Q: What does GGA-PBE give for AsRu in Pnma, #62?
A: The elastic shear modulus is 65 GPa and the Young's modulus is 174 GPa.

Q: What does r2SCAN+rVV10 give for CdHg2Se3 in Imm2, #44?
A: The elastic shear modulus is 13 GPa and the Young's modulus is 36 GPa.